According to ωB97X-D3(BJ), gaseous Ru(OH)2 (name: dihydroxoruthenium) has a r(Ru-O) (center to ligand) of 1.905 Å and an O–Ru–O interatomic angle of 179 deg. According to ωB97X-D3(BJ), gaseous Ru(acac)2(CO) (name: bis(acetylacetonato)(carbonyl)ruthenium) has a r(Ru-O) (center to ligand) of 2.032 Å, a r(Ru-C) (center to ligand) of 1.774 Å, a C–Ru–O valence angle of 95 deg, a minimum O-Ru-O angle of 87 deg and a largest ∠O–Ru–O of 169 deg. At the ωB97X-D3(BJ) level, gaseous Ru(acac)2⁻ (doublet, anion of: bis(acetylacetonato)ruthenium) shows a r(Ru-O) (center to ligand) of 2.029 Å, a minimum O-Ru-O angle of 87 deg and a largest ∠O–Ru–O of 180 deg. At the ωB97X-D3(BJ) level, gaseous Ru(acac)(cod) (name: (acetylacetonato)(1,5-cyclooctadiene)ruthenium) shows a r(Ru-O) (center to ligand) of 2.070 Å, a shortest Ru–C bond length (central atom to ligand) of 2.094 Å, a largest Ru–C separation between centre and ligand of 2.104 Å, an O–Ru–O interatomic angle of 90 deg and a O-Ru-cod angle of 135 degrees.